Calculated properties

r2SCAN+U predicts that Co2VO5 (C2/m, no. 12) has a formation energy of -1.68 eV per atom.